Computed values

DFT-r2SCAN predicts that GaBP2 in No. 156 (remark: without LO-TO splitting) has a highest zone-center phonon of 741 cm⁻¹. HISS predicts that Al3Cr in No. 139 (remark: not the ground state; doubtful) has a lowest optical phonon at the zone centre (negative if imaginary) of 219.4 cm⁻¹. r2SCAN+D4 gives TlLiCs2Cl6 in No. 225 a static dielectric constant of 13. r2SCAN+D3(BJ) predicts that NSe2 in No. 204 has a density of 4.100 g/cm³, a mean distance to the nearest neighbour of 1.707 Å, a lattice constant a of 9.419 Å and a mean distance from the Se site to its first shell of neighbours of 1.707 Å. DFT-PBEsol gives CaBe5P4 in P-3m1 an electron effective mass of 0.47 electron masses. DFT-PBEsol predicts that K2Rb2SeS in No. 31 ((010) plane strained biaxially by +0.5%) has a volume of 33 Å³ per atom. DFT-r2SCAN gives Lu2O2Se in No. 164 a highest zone-centre vibration of the computed cell of 528.8 cm⁻¹. HLE17 gives NbSi3C3Sn in No. 6 a density of states within about 0.2 eV of the Fermi level of 0.340 states/eV per atom.